Simulation summary

## cubic germanium(100)/rhombohedral Ba2BiSbO6(01-12) junction
r²SCAN+rVV10 results
shortest interatomic distance across the interface: 1.83 Å

## tetragonal neodymium oxychloride (001)/trigonal CaMg2Bi2(0001) junction
r²SCAN+rVV10 results
separation work: 0.40 J/m2
shortest interatomic distance across the interface: 2.57 Å
dipole-induced potential shift at the interface: -0.53 eV

## tetragonal silver gallium telluride (103)/tetragonal silver indium selenide (103) interface, lattice match 3
r²SCAN+rVV10 with HSE06 band edges results
remark: not checked against measurements
valence-band offset (AgGaTe2 minus AgInSe2): 0.52 eV
conduction-band offset (AgGaTe2 minus AgInSe2): 0.70 eV

## hexagonal tungsten mononitride (10-10)/rhombohedral copper aluminum oxide (01-12) junction
r²SCAN+rVV10 results
remark: this method failed a lab check: work of separation
separation work: 2.01 J/m2